First-principles data

[r²SCAN] AgSn2TeSe3 (R-3m, No. 166), neutral argon interstitial, cell size N_atoms = 28 (remark: doubtful: a reported test of magnetic order or of stability may not show what is said of it): electronic density of states near the Fermi level (within about 0.4 eV) = 0.274 states/eV per atom
[HSE12s] Au4Ag7 (P-6m2, No. 187): electronic density of states near the Fermi level (within about 0.4 eV) = 0.235 states/eV per atom
[r²SCAN] V5As3 (C2/c, No. 15), phosphorus on the arsenic site (next to 2 As and 8 V), sublattice concentration 1/12: electronic density of states near the Fermi level (within about 0.4 eV) = 0.721 states/eV per atom
[PBEsol] NiPtBi2O8 (P2/m, No. 10), neutral nickel antisite on the bismuth site, cell size N_atoms = 24: electronic density of states near the Fermi level (within about 0.4 eV) = 0.572 states/eV per atom, spin polarization near E_F = -15.93 %, net spin magnetic moment per cell = 3.192 μ_B, max. atomic spin moment m_s = 1.035 μ_B